Simulation summary

compound	symmetry	theory	mean interband ε2 from 800 to 2500 nm
Ta7V6	R-3m	r2SCAN meta-GGA	51